Simulation summary

Compound; Symmetry; Method; Result
cubic zirconium vanadate; Pa3̄, No. 205; r²SCAN; net magnetization 0.00 μB per atom
Ti₃S₇; P3̄, No. 147; r²SCAN+rVV10; "crystallographic density Dx 3.13 g/cc; E_coh 4.80 eV/atom; D(EF) 0.366 per eV per atom"
GeSi₁₁C₁₂; Pm, No. 6; HSE06+D3; "computed band gap with SOC 3.05 eV; crystallographic density Dx 3.57 g/cc; formation energy with respect to competing phases 31 meV/atom"
MnRu15ZnGe15; R3; r²SCANh; ΔEf -0.33 eV/atom